Calculated properties

1. monoclinic gallia, N dopant on an O site next to a Li dopant on a Ga site, charge 0, spin 1/2, on the O site with 3 Ga at a mean 1.91 Å and the Ga site with 6 O at a mean 2.00 Å, about C1 symmetry, nucleus: Ga with 3 O at 1.80 to 1.85 Å and 1 N at 1.94 Å, 1.94 Å from the atom with the most spin: PBEsol on HSE06 geometries CQ(⁶⁹Ga) -21.9 MHz, Voronoi spin population of the atom 0.002 electrons